crystal; symmetry; method; result
intermetallic La12Sn3Al; P4/mmm, no. 123; PET-OMat-S (machine-learned potential); "elastic stiffness coefficient c44 27.54 GPa; ν_VRH 0.286; aggregate compressional wave velocity V_P 3.183 km/s; polycrystalline shear wave velocity 1.742 km/s; Debye temperature from elastic constants 182.6 K"
Ru3Al2Co7; P3m1; PET-OMat-S (machine-learned potential); "elastic stiffness coefficient c44 101.0 GPa; ν_VRH 0.262; aggregate compressional wave velocity V_P 6.102 km/s; polycrystalline shear wave velocity 3.467 km/s; Debye temperature from elastic constants 499.5 K"
B1 Ca2 F1 O3; R-3c, no. 167; PET-OMat-S (machine-learned potential); "elastic stiffness coefficient c44 2.65 GPa; ν_VRH 0.423"
intermetallic CoNi6Ga; P4/mmm, no. 123; MACE-MPA-0 (machine-learned potential); "elastic stiffness coefficient c44 122.2 GPa; ν_VRH 0.298; aggregate compressional wave velocity V_P 5.946 km/s; polycrystalline shear wave velocity 3.189 km/s; Debye temperature from elastic constants 473.8 K"
Hg2ZnSe2Te; I-4m2; SevenNet-0 (machine-learned potential); "elastic stiffness coefficient c44 14.29 GPa; ν_VRH 0.376; aggregate compressional wave velocity V_P 2.878 km/s; polycrystalline shear wave velocity 1.282 km/s; Debye temperature from elastic constants 138.4 K"
intermetallic Au2InBi3; P4/mmm, no. 123; PET-OMAD-S (machine-learned potential); "elastic stiffness coefficient c44 15.76 GPa; ν_VRH 0.440; aggregate compressional wave velocity V_P 2.462 km/s; polycrystalline shear wave velocity 0.804 km/s; Debye temperature from elastic constants 93.50 K"
NaTiS2; P-3m1; PET-OMat-S (machine-learned potential); "elastic stiffness coefficient c44 31.86 GPa; ν_VRH 0.232; aggregate compressional wave velocity V_P 5.773 km/s; polycrystalline shear wave velocity 3.410 km/s; Debye temperature from elastic constants 425.1 K"
intermetallic Co2AgCu; P4mm, no. 99; EAM (force field); "elastic stiffness coefficient c44 67.36 GPa; ν_VRH 0.351; aggregate compressional wave velocity V_P 4.602 km/s; polycrystalline shear wave velocity 2.204 km/s; Debye temperature from elastic constants 313.0 K"
C1 Mo3 N3 Nb1; P3m1, no. 156; SevenNet-0 (machine-learned potential); "elastic stiffness coefficient c44 92.76 GPa; ν_VRH 0.353; aggregate compressional wave velocity V_P 7.357 km/s; polycrystalline shear wave velocity 3.505 km/s; Debye temperature from elastic constants 532.8 K"
intermetallic Nb5W4Cr; P4/mmm, no. 123; SevenNet-l3i5 (machine-learned potential); "elastic stiffness coefficient c44 43.15 GPa; ν_VRH 0.406; aggregate compressional wave velocity V_P 4.968 km/s; polycrystalline shear wave velocity 1.975 km/s; Debye temperature from elastic constants 260.3 K"
SrZnSi2O6; R-3; MACE-MPA-0 (machine-learned potential); "elastic stiffness coefficient c44 26.83 GPa; ν_VRH 0.293; aggregate compressional wave velocity V_P 7.093 km/s; polycrystalline shear wave velocity 3.836 km/s; Debye temperature from elastic constants 549.3 K"
ordered CdS0.25Te0.75; P3m1, no. 156; PET-OMat-S (machine-learned potential); "elastic stiffness coefficient c44 11.97 GPa; ν_VRH 0.339; aggregate compressional wave velocity V_P 3.217 km/s; polycrystalline shear wave velocity 1.586 km/s; Debye temperature from elastic constants 164.2 K"